First-principles data

According to PBEsol ΔSCF on r2SCAN+rVV10 geometries, a surface Mo atom (bonded to H and 10 Mo, and to C of the adsorbate; level with the adsorbate-free surface's top heavy atom) beside intact adsorbed MgCp2 on clean Mo(110) surface (adsorbed at an areal density of 0.89/nm²) (remark: its lab check passed, but had no case like this; partly dissociated, with a bond stretched by over 18%) has a binding energy of the Mo 3d5/2 photoemission line (zero at the Fermi level, calibrated using one measured line) of 227.70 eV and a ΔEB(Mo 3d5/2) relative to the substrate line of -0.19 eV.